- zinc-blende GaAs in F-43m, O on As's site next to interstitial H, net spin 1 μB at charge +1 and 0 μB at charge 0, in a metastable form at charge 0: r²SCAN (remark: one charge is never the lowest (negative U); it has rearranged away from the named sites; such values missed their lab check) relaxation energy (charge 0, from the geometry of charge +1) 0.53 eV
- hexagonal gallium(III) nitride, O–vacancy defect pair (O_N–V_N), charge +1, spin 1/2, about Cs symmetry, nucleus: O with 4 Ga at 1.97 to 2.10 Å, part of the defect, 2.1 Å from the atom with the most spin: HSE06 principal ¹⁷O hyperfine value (smallest in size) -99.1 MHz, principal ¹⁷O hyperfine value (middle in size) -99.3 MHz, principal ¹⁷O hyperfine value (largest in size) -125 MHz, core-polarization part of the isotropic ¹⁷O hyperfine coupling 5.42 MHz
- amorphous indium-gallium oxide (1:5 In:Ga), Ga atom (bonded to 4 O; 3.60 Å from the defect) at an O vacancy holding one H (charge +1; as H on metal; the missing O was bonded to 1 In and 2 Ga; nearest metals Ga at 1.6 Å, Ga at 2.0 Å, In at 2.5 Å, Ga at 3.3 Å and Ga at 3.6 Å): r²SCAN (remark: such values missed their lab check; a learned potential made the glass) quadrupole coupling C_Q of ⁷¹Ga 23.9 MHz, field-gradient asymmetry η 0.40
- amorphous indium-gallium oxide (2:1 In:Ga), Ga atom (with a share of the trapped electrons; neighbours O at 1.90, 1.96, 2.02 and 2.07 Å; nearest metal In at 2.71 Å; 4.5 Å from the defect) at interstitial H (charge -1; as a hydroxyl; nearest metals Ga at 2.3 Å, Ga at 2.4 Å, In at 2.6 Å, In at 2.8 Å and Ga at 3.0 Å): r²SCAN (remark: such values missed their lab check; a learned potential made the glass; it may ionize in a larger cell; metals trap two of the electrons, and in HSE06 such forms are almost never as stable as charge +1; includes a lasting rearrangement of the glass) quadrupole coupling C_Q of ⁷¹Ga 5.5 MHz, field-gradient asymmetry η 0.28